Simulation summary

[RPBE//rev-vdW-DF2] H-transfer step from adsorbed CH3CH2CH2CH2 to the Ir(211) surface, CH3CH2CH2CH2* → CH3CH2CHCH2* + H*: activation energy from the adsorbed reactant = 0.29 eV
[ωB97M-V//ωB97X-D3(BJ)] gas-phase reaction e + WClBr4 → WClBr3 + Br⁺ + 2e (remark: not checked against measurements; far from the other functionals): reaction threshold energy from thermochemistry at 0 K = 13.55 eV
[DFT-HSE06] wurtzite AlN (space group P63mc), Ti on Al's site, charge +1: Ti self-force constant along the softest principal axis = 25.9 eV/Å², on-site force constant of Ti along the intermediate principal axis = 32.0 eV/Å², on-site IFC of Ti (stiffest axis) = 32.0 eV/Å²
[r2SCAN with HSE06 band edges] tetragonal GeSi3 (space group P-4m2), K at the Si position, ordered alloy, 2g site coordinated by 2 Si and 2 Ge (mean distance 2.38 Å), growth conditions minimizing the formation energy, μ_K = -0.58 eV and μ_Si = 0 eV referenced to the elemental phases (remark: not converged with the cell's size; the defect may not keep this charge in a larger cell; not checked against measurements): defect formation energy ΔHD,q (q = +2, EF = EV) = 4.58 eV, defect formation energy ΔHD,q (q = -3, EF = EV) = 8.41 eV
[r2SCAN+rVV10] zb-Al0.75Sc0.25N with 12.5% of the cations replaced by Be and 4.17% of the N sites left vacant for charge compensation, zero stress, one Al30Sc12Be6N46 special quasirandom structure (SQS): effective number of nearest neighbors of Al = 3.9, average bond length of Al = 1.897 angstrom, effective number of nearest neighbors of Sc = 3.9, average bond length of Sc = 2.066 angstrom, effective number of nearest neighbors of Be = 3.1, average bond length of Be = 1.720 angstrom
[ωB97M-V/SMD//B3LYP-D4 with no outer waters] HSO4⁻ in water, singlet, protonated at sulfuryl O; ligand, in any protonation state: sulfate: highest occupied MO energy = -10.128 eV, lowest unoccupied MO energy (orbital may be spatially diffuse) = 0.955 eV, continuum solvation free energy ΔG_solv = -285.1 kJ mol⁻¹, total dipole moment (COM origin) = 4.09 D
[r2SCAN+rVV10] Er-doped polar orthorhombic Hf0.5Zr0.5O2 (Pca2₁) with Er on 18.8% of cation sites and charge-compensating vacancies on 4.69% of O sites, zero stress, one Hf13Zr13Er6O61 special quasirandom structure (SQS) (remark: the polar phase is strongly distorted; a more distorted form of the stress-free polar phase is lower): calculated density = 8.300 g/cm³, effective polar phonon frequency = 272 cm^-1
[RPBE-D3//r2SCAN+rVV10] BCl3 on the bare Y2O3(111) surface, bixbyite structure, coverage 0.52 × 10¹⁴ cm⁻², molecular state (remark: not checked against measurements; at best metastable, as a reacted form is lower in r2SCAN+rVV10): E_slab+ads − E_slab − E_ads,free = -2.95 eV
[HSE06-D3(BJ)//r2SCAN+rVV10] amorphous SiO2 surface bearing 4.1 OH groups per nm², reaction [C2H3O2]* + Ru(acac)3 → acac* + [C2H3O2]Ru(acac)2 (Ru(acac)3 = tris(acetylacetonato)ruthenium) at a full inhibitor layer of acetic acid (bound by AcOH + OH* → C2H3O2* + H2O; 3.4 per nm²), less one molecule per cell,, lateral cell area: 1.45 nm² (remark: not checked against measurements; crowded by its periodic images; one patch of a glass that a learned potential made; the slab has a lower form): surface reaction barrier starting from the adsorbed state = 2.37 eV
[DFT-r2SCAN] a-In-Ga-O (cation ratio In:Ga = 1:1), Ga atom (bonded to 4 O; 3.70 Å from the defect) at interstitial H (charge -1; as H on metal; nearest metals Ga at 1.6 Å, Ga at 2.0 Å, Ga at 2.8 Å, In at 3.2 Å and In at 3.2 Å) (remark: such values missed their lab check; a learned potential made the glass; usually not the lowest form at this charge): C_Q (e²qQ/h) of ⁷¹Ga = 30.0 MHz, quadrupole asymmetry parameter η = 0.69
[rev-vdW-DF2] AlH(CH3)2 adsorbed on Al3Sc(111) exposing both Al and Sc atoms (remark: this method missed its lab check on binding energies; some starts fell apart, so it may be short-lived): Gibbs adsorption energy within the harmonic approximation at 200 °C and 10 Pa = -0.31 eV, Gibbs adsorption energy within the harmonic approximation at 300 °C and 10 Pa = -0.04 eV, Gibbs adsorption energy within the harmonic approximation at 400 °C and 10 Pa = 0.22 eV
[optB88-vdW//rev-vdW-DF2] dissociation of adsorbed RhCl(CO)2 into adsorbed Rh(CO)2 and an adsorbed Cl atom on Si-terminated MnP-type RhSi(011) (axes b < a < c) (remark: the same calculation in rev-vdW-DF2 missed its lab check; it probably has a faster way to split): activation energy from the adsorbed reactant = 0.09 eV, ETS relative to the gas-phase reactant = -3.36 eV
[ωB97M-V//PBE0-D3(BJ)] gaseous Ni(acnac)2, acnac: 4-methylamino-3-penten-2-onato (remark: a ground state's spin is unsure): E(S=0) − E(S=1) = 3.1 kJ mol⁻¹
[r2SCAN+rVV10//rev-vdW-DF2] the reaction CF2C(O)CC(CF3)O* → CF3C(O)CC(CF)O* + F* on Al-terminated θ-CuAl2(001) (remark: the same calculation in rev-vdW-DF2 missed its lab check; the surface itself rearranges): activation energy from the adsorbed reactant = 0.27 eV
[r2SCAN+rVV10] a-Si2N2O, one H2O molecule, TS geometry, bottleneck site of one supercell, within a ring formed by 7 Si, 5 N and 2 O atoms, centred 1.89 Å from the closest atom of the undistorted network, shortest contact H···O = 1.29 Å (remark: a learned potential made the glass; for the intact gas, which may also react with the glass): harmonic wavenumber ν̃ of the 7th highest guest mode in a rigid glass matrix = 620 cm^-1, harmonic wavenumber ν̃ of the 8th highest guest mode in a rigid glass matrix = 490 cm^-1
[ωB97M-V/C-PCM//B3LYP-D4] cleavage of the Al–O bond by H3PO4 in water for the AlF2(H2O)-OAl(OH)2(H2O) cluster model of Al2O3, with 3 extra explicit water molecules and 1 M etchant, route where the new group first attaches to the metal (remark: this method missed its lab check; the change with temperature is unreliable; the metal has fewer neighbors than in many solids, so may react far more easily than its film; the metal may hold too few waters; ωB97M-V's barriers on metals are below measured ones; forms with a further bridge, which can be much lower, were left out): base-10 logarithm of the per-bond Eyring rate in s⁻¹ at 80 °C and an etchant concentration of 1 mol L⁻¹ = 8.1, base-10 logarithm of the per-bond Eyring rate in s⁻¹ at 160 °C and an etchant concentration of 1 mol L⁻¹ = 9.0
[r2SCAN-D4//ωB97X-D3(BJ)] the gas-phase oxidative addition Pt(CH2CHCH2)2 + NH3 → PtH(CH2CHCH2)2(NH2) (remark: the same calculation in ωB97M-V missed its lab check on transition metals' reaction enthalpies): enthalpy change from reactants to products at 298 K = 106.1 kJ mol⁻¹
[DFT-PBEsol] sapphire (Al2O3), migration of the Br interstitial, path: the lowest for long-range travel, charge +1 (remark: a rival form or path lies close; not checked against measurements): ΔP_min, lowest principal value of the transition-state elastic dipole tensor less the orientational average of the ground-state one (P > 0 for expansion) = -18.8 eV, middle eigenvalue of ΔP = P_saddle − ⟨P_ground state⟩, with ⟨ ⟩ the average over orientations (positive for lattice expansion) = -2.5 eV, maximum eigenvalue of the elastic dipole difference P_saddle − ⟨Pgs⟩, with ⟨ ⟩ the average over orientations (positive = expansive) = 15.1 eV
[rev-vdW-DF2//r2SCAN+rVV10] H2O adsorbed on bare anatase TiO2(001), coverage 0.78 per nm², reacted: split into OH (on Ti) and H (on O), 1 O-H bond opened (remark: not checked against measurements; the real surface's reconstruction is left out): reactive adsorption energy from the gas (negative if exothermic) = -1.90 eV
[RPBE//rev-vdW-DF2] NH2* + O* → NH* + OH* on CoSi2(110) (Co/Si termination) (remark: not checked against measurements): reaction energy at infinite separation of the adsorbed species = 0.69 eV
[LAK on r2SCAN geometries] amorphous 4:1:1 indium-gallium-zinc oxide, O atom (bonded to 4 In; 2.63 Å from the defect) at interstitial H (charge +1; as a hydroxyl; nearest metals In at 2.4 Å, In at 2.8 Å, In at 2.8 Å, In at 2.9 Å and Ga at 3.0 Å) (remark: such values missed their lab check; a learned potential made the glass): ¹⁷O quadrupolar coupling constant C_Q = -1.53 MHz
[PBE0-D3(BJ)/SMD//B3LYP-D4 with 12 explicit outer waters] conversion of [Cu(CN)(H2O)3] to [Cu(CN)2(H2O)2]⁻ in water by uptake of one CN⁻ anion and loss of H2O, ligand, in any protonation state: cyanide (remark: the same calculation in ωB97M-V/SMD missed its lab check; the method's mean absolute error on like measurements is 2.2 log units): log stability constant (log₁₀ K) at 25 °C = 11.2
[DFT-r2SCAN] HfBe2 (space group P6/mmm) (remark: not checked against measurements; the lattice has imaginary phonons at 295 K in one or more functionals): ρ₀λ product along a (constant mean free path approximation) = 10.5 ×10⁻¹⁶ Ω m², c-axis ρ₀λ figure of merit in the constant-mean-free-path approximation = 7.03 ×10⁻¹⁶ Ω m², (ρ₀λ)_avg, average over transport directions, constant mean free path = 9.03 ×10⁻¹⁶ Ω m²
[r2SCAN+rVV10] Zn-doped monoclinic ZrO2 (P21/c) with Zn on 3.12% of cation sites and charge-compensating vacancies on 1.56% of O sites, zero stress, one Zr31ZnO63 special quasirandom structure (SQS): mean atomic charge of Zn from Bader analysis = 1.37 e, mean atomic charge of Zr from Bader analysis = 2.68 e, mean atomic charge of O from Bader analysis = -1.34 e